{"compound": "isolated system of one neutral aluminum atom and one neutral copper atom", "system": "energies in the center-of-mass system, collision at zero impact parameter, lowest state found", "method": "scalar-relativistic MP2", "remark": "not checked against measurements", "distance of closest approach (at 1 eV) [Å]": 1.657, "distance of closest approach (at 3 eV) [Å]": 1.559, "distance of closest approach (at 10 eV) [Å]": 1.364, "distance of closest approach (at 30 eV) [Å]": 1.126, "distance of closest approach (at 100 eV) [Å]": 0.879, "distance of closest approach (at 300 eV) [Å]": 0.671}
{"compound": "perovskite CaTiO3 with 1 Y for Ti and 1 F for O in 8 formula units", "system": "lowest arrangement found, stress-free, space group P1, pseudocubic axes a ≤ b ≤ c, single domain at 0 K and fixed strain", "method": "PBEsol", "remark": "the same calculation in r2SCAN+rVV10 missed its lab check; the cell is polar, so this may be a frozen ferroelectric's response; r2SCAN+rVV10 overestimates undoped CaTiO3's permittivity", "mean static permittivity": 80.8, "static permittivity along a": 86.4, "static permittivity along b": 77.1, "static permittivity along c": 78.9}